Al4Mn5Ta (space group P4/mmm, tetragonal) by PBEsol => stiffness matrix element C13 131.8 GPa, stiffness matrix element C33 245.3 GPa, stiffness matrix element C44 99.65 GPa, highest spin magnetic moment among all atomic sites 2.055 μ_B, νH 0.314, longitudinal sound speed in the polycrystalline material 6.124 km/s
NiTeO4 (space group Imma, orthorhombic), neutral Li in an interstitial position, 24-atom host supercell by HSE06 (remark: not the ground state; doubtful: the moment doesn't fit the electron count, so bands are partly filled on this k-mesh) => calculated width of the largest electronic gap close to EF 1.659 eV, calculated E_gap (HOMO-LUMO) 0.000 eV, net magnetic moment of the simulation cell (spin only) 8.75 μ_B, highest spin magnetic moment among all atomic sites 1.732 μ_B
RhRuTi2 (space group Fm-3m, cubic), (110) surface plane, 6.5 Å slab by r2SCAN => specific surface energy 2.18 J m-2
CoNb3S6 (space group P6322), Sb substituting for Nb (site 1 of 2), 1 in 12 by HSE06 (remark: doubtful: a missing or small moment may come from starting with too little spin, or none) => electronic DOS in a window of about ±0.4 eV centered on the Fermi energy 0.235 states/eV per atom
Zn2BaSb2 (space group P-3m1, trigonal), (11-20) surface plane, 4.5 Å slab by r2SCAN+D3(BJ)-ATM => ionization potential (IP) 3.92 eV
ZnMoZrHf (space group F-43m, cubic), neutral H in an interstitial position, pure-element reservoirs, 32-atom supercell by HSE06 (remark: doubtful: it includes the strain energy of another functional's geometry) => defect formation enthalpy ΔHf -0.44 eV
Zr2GaC (space group R-3m), (11-20) surface, 4.9 Å film by r2SCAN => mean nearest-neighbour distance 2.368 angstrom, geometric slab thickness excluding atomic radii 3.175 angstrom, separation of the closest pair of atoms 2.175 angstrom
Ni4Ru2WVSi10 (space group C2, monoclinic) by r2SCAN-L (remark: doubtful: it includes the strain energy of another functional's geometry) => mixing energy relative to WRuNi2Si5 and VRuNi2Si5 in the Imm2 structure -5.547 meV/atom